Calculated properties

RPBE run on grain boundary diffusion of Mn along the Σ3(112)[1-10] symmetric tilt boundary of fcc Cu (remark: the same calculation in r2SCAN missed its lab check) finished: energy change on segregation from the lowest-energy site in bulk Cu (negative if energetically favourable) = -0.09 eV